Calculated properties

derived from AMSET without the carriers' screening of phonons (r2SCAN's bands fitted to HSE06's, with spin-orbit coupling), and from the phonons' Boltzmann equation (r2SCAN) run on LiMoO2 (P-1) finished: peak figure of merit with electrons at 900 K for the lattice scaled from 300 K = 0.58